First-principles data

At the r²SCAN+rVV10 level, Rb2SrInSb2 in No. 72 shows an occupied Sb 5s band centre relative to E_F of -9.24 eV, a number of 5p electrons per antimony atom in filled states of 4.3 and an occupied Sb 5p band centre relative to E_F of -2.20 eV.